Calculated properties

## TaNiCuSi2 in I-4m2, tetragonal
AM05 results
formation energy from the elements: -0.4 eV atom⁻¹